Calculated properties

(101) surface of α-cristobalite SiO₂ with 4.9 Q³ silanols per nm², reaction O-H* + SnMe(NMe2)3 → O-SnMe(NMe2)2* + HNMe2 (first ligand exchange), 1.63 nm² cell by transition-state theory on HSE06-D3(BJ)//r²SCAN+rVV10 (remark: r2SCAN+rVV10 missed its lab check on barriers; a barrierless path may exist) -> log10 of the rate constant of crossing the barrier in s⁻¹ (from the adsorbed state, 100 °C) 10.4, log10 of the rate constant of crossing the barrier in s⁻¹ (from the adsorbed state, 200 °C) 10.7, log10 of the rate constant of crossing the barrier in s⁻¹ (from the adsorbed state, 300 °C) 10.9, log10 of the rate constant of crossing the barrier in s⁻¹ (from the adsorbed state, 400 °C) 11.0